According to r²SCAN, Mn substituting for Cr in WCr4Al (F-43m) (1 in 16) has a unit-cell edge length a of 6.713 Å, a mean dopant–neighbour distance over the 6 closest atoms of 2.371 Å and a volumetric strain based on volume per atom of -0.336 %.
According to PBEsol+D3(BJ), tetragonal Au₂Sr₄BaO₈ (I4/mmm, #139) (remark: doubtful: it includes the strain energy of another functional's geometry) has an E_mix (ref. Ba₅Au₂O₈ and Sr₅Au₂O₈, both I4/mmm) of -6.431 meV/atom.
According to PBEsol, tetragonal ordered Mg₀.₅Zn₀.₅Pd (P4/mmm, #123) has a K0 of 134 GPa.
According to LDA, the (112̄0) facet of hexagonal GaZr₄PN₂ (P6̄m2, #187) (6.6 Å thick film) has a mean density of states in a window of roughly ±0.2 eV centred on EF of 0.564 states/eV per atom.
At the r²SCAN level, monoclinic CrW₃Ta₂N₆ (C2/m, #12) shows a mean density of states in a window of roughly ±0.4 eV centred on EF of 0.386 states/eV per atom.
At the PET-MAD-S 1.6 (machine-learned potential) level, a Sb substitutional on Te (next to 6 Pb) in rhombohedral SnPb₃Se₂Te₂ (R3m, #160) (1 in every 8 substituted) shows a substitution energy E_sub of 0.99 eV.
According to optPBE-vdW, a neutral Sn vacancy (next to 3 Cu) in triclinic Sn₃CuSr₃ (P1̄, #2) (28-atom cell, chemical potentials of the pure elements) (remark: doubtful: it includes the strain energy of another functional's geometry) has an E_f of 1.51 eV.
According to r²SCAN, Zn4SSe2Te (Amm2) has a K0 of 63 GPa.
According to HSE06, the (100) surface of CsCl2 (I4/mmm) (9.4 Å film) has an electron affinity of 3.01 eV.
At the PBEsol level, the (001) facet of orthorhombic La₂Mg (Cmcm, #63) (14.3 Å thick film) (remark: doubtful: the cells may differ in a second way, such as a distortion that only some of them made, so their differences needn't come from the stated change) shows a γ_surf of 0.84 J/m².
At the HSE06 level, a film with its surfaces parallel to the (001) planes of Ga₂Zn₂Au₅ (thickness t ≈ 10 Å (ordered-cell indices), Cu substitution at the outermost Au sites) shows a mean density of states in a window of roughly ±0.2 eV centred on EF of 0.226 states/eV per atom.
According to r²SCAN, Cu2Ga6AsP3Te4 (Fmm2) (remark: doubtful) has an average electron effective mass of 0.18 m_e.
At the PBE0 level, BeCd4S2Te3 (Cm) shows a theoretical Eg of 1.59 eV.
According to r²SCAN, monoclinic ordered LiGaSe₁.₅S₀.₅ (C2, #5) has a lowest photon energy hν with α ≥ 10 μm⁻¹ of 3.527 eV, a R at 589 nm of 18.51 %, an index of refraction at 589 nm of 2.510, a k at 589 nm of 0.000, an index of refraction at 193 nm of 2.346 and a k at 193 nm of 1.712.
At the OFR2 level, a Ca substitutional on K in tetragonal ordered Rb₀.₅K₀.₅MgBi (P4mm, #99) (1 in every 4 substituted) shows a theoretical widest gap in the density of states around EF of 0.438 eV and a theoretical electronic gap between occupied and empty levels of 0.000 eV.
According to r²SCAN, a Mg substitutional on Ti in AlTi₂C MAX phase (1 in every 16 substituted) has a substitution energy E_sub of 2.52 eV.
According to LAK, cubic LaK₂O₆At (Fm3̄m, #225) has an average electron effective mass of 0.44 m_e.
According to HSE06, Cd substituting for Ga (site 3 of 4) in InGa2P3 (P3m1) (1 in 12) (remark: doubtful: it includes the strain energy of another functional's geometry) has a substitution energy E_sub of 1.70 eV.
At the r²SCAN+rVV10 level, a neutral O interstitial in TiMn2O6 (P-31m) (27-atom cell, from the pure elements) (remark: not the ground state; doubtful: it includes the strain energy of another functional's geometry) shows an E_f of 3.32 eV.
At the WC level, tetragonal Au₃Mg₂Ca (P4/mmm, #123) shows a mean density of states in a window of roughly ±0.4 eV centred on EF of 0.376 states/eV per atom.
According to r²SCAN, monoclinic Al₆BeP₂As₅ (C2, #5) (closely spaced dopants) has a unit-cell edge length a of 5.553 Å, a unit cell dimension b of 38.70 Å, a c of 5.571 Å and a minimum Be–Be separation of 3.649 Å.
At the r²SCAN+rVV10 level, MgY2CoO6 (R-3) (remark: doubtful: the run may have ended in a false, metastable or unconverged electronic or spin state) shows a mean density of states in a window of roughly ±0.2 eV centred on EF of 0.494 states/eV per atom, a spin polarization near EF of -100 % and a largest on-site spin moment of 0.751 μB.
According to r²SCAN+SOC, tetragonal BiZrSc (P4/nmm, #129) has a formation energy per atom of -0.57 eV per atom.
According to r²SCAN, the (101̄1) facet of hexagonal Mn₃Ge (P6₃/mmc, #194) (9.0 Å thick film) has a mean density of states in a window of roughly ±0.2 eV centred on EF of 0.722 states/eV per atom, a spin polarization near EF of -38.06 % and a largest on-site spin moment of 4.087 μB.
At the rev-vdW-DF2 level, YAgAl2 (C2/m) shows a mean density of states in a window of roughly ±0.4 eV centred on EF of 0.521 states/eV per atom.
According to r²SCAN-L, the (001) facet of tetragonal RhTi₂ (I4/mmm, #139) (19.4 Å thick film) (remark: doubtful: it includes the strain energy of another functional's geometry) has a γ_surf of 2.72 J/m².
According to HSE06, a neutral Zn-on-Hf antisite defect in tetragonal ordered Hf₀.₅Zr₀.₅Zn (P4/mmm, #123) (32-atom cell, chemical potentials of the pure elements) (remark: doubtful: it includes the strain energy of another functional's geometry) has an E_f of 0.56 eV.
At the MACE-MPA-0 (machine-learned potential) level, the (112̄0) facet of rhombohedral ordered MgSe₀.₅Te₀.₅ (R3̄m, #166) (10.0 Å thick film) shows a γ_surf of 0.45 J/m².
According to rev-vdW-DF2, a Nb substitutional on Ta (site 1 of 4) in cubic WTa₁₅ (Pm3̄m, #221) (1 in every 30 substituted) (remark: doubtful: it includes the strain energy of another functional's geometry) has a substitution energy E_sub of 0.02 eV.
At the PET-OMat-S (machine-learned potential) level, rhombohedral In₄CdP₄Se (R3m, #160) shows a K0 of 55 GPa.
At the r²SCAN level, tetragonal Cu₂Pd₃ (I4/mmm, #139) shows a cell volume per atom of 13.6 Å3/atom.
According to r²SCAN, the (010) facet of orthorhombic Zr₃S (Cmcm, #63) (5.0 Å thick film) has an average nearest-neighbor distance of 2.667 Å, a slab thickness between the outermost nuclei of 3.527 Å and a closest atom–atom distance of 2.602 Å.